DD-PBE0 on HSE06 geometries predicts that a Si self-interstitial (Si_{i}) in 4H-SiC (No. 186) (4H polytype, charge +3, spin 1/2, about C3v symmetry) (remark: this charge is never the stable one) has a net spin on all the C atoms of 0.40 electrons and a net spin on all the Si atoms of 0.60 electrons.